{"formula": "gas-phase protolysis Ru(C2H5)Cp(CO)2 + HCOOH → Ru(C2H5)(HCOO)(CO)2 + CpH", "xc": "transition-state theory with Eckart tunneling on PW6B95-D3(BJ)//ωB97X-D3(BJ) (ωB97X-V for some structures)", "remark": "the same calculation in ωB97M-V missed its lab check on rates", "base-10 logarithm of the limiting high-pressure rate constant k∞ in cm³ molecule⁻¹ s⁻¹ at 100 °C": -33.5, "base-10 logarithm of the limiting high-pressure rate constant k∞ in cm³ molecule⁻¹ s⁻¹ at 200 °C": -29.7, "base-10 logarithm of the limiting high-pressure rate constant k∞ in cm³ molecule⁻¹ s⁻¹ at 300 °C": -27.1, "base-10 logarithm of the limiting high-pressure rate constant k∞ in cm³ molecule⁻¹ s⁻¹ at 400 °C": -25.3}